Simulation summary

compound, symmetry, functional, average volume per atom [A^3/atom]
Cu3InSnSe2, R-3m, GGA-PBEsol, 18.5